Within r²SCAN+rVV10, a (10$\bar{1}$0)-oriented SrNiSi$_{2}$ surface (No. 166) (film 6.7 angstroms in thickness) is found to have a surface energy per unit area of 1.47 J/m^2.
Within GGA-PBEsol, a (001)-oriented ScHfZr$_{2}$ surface (No. 62) (film 12.8 angstroms in thickness) is found to have an electronic DOS in a window of about ±0.2 eV centered on the Fermi energy of 1.103 states/eV per atom.